[r2SCAN+rVV10] ordered Sn₀.₁₂₅Ge₀.₈₇₅Te in R3m: shear modulus = 27 GPa, Young's modulus = 64 GPa
[DFT-r2SCAN] Ta₄Fe₃ intermetallic in P6/mmm: magnetic moment = 0.69 μB per atom
[DFT-HSE06] Rb₂MgH₄ (rubidium magnesium hydride) in Pnma: calculated least direct gap = 5.01 eV, calculated band gap with spin-orbit coupling = 4.97 eV
[DFT-r2SCAN] Zn₂Ni₃SnO₈ (zinc nickel tin oxide) in C2/m, (100) surface: work function = 5.56 eV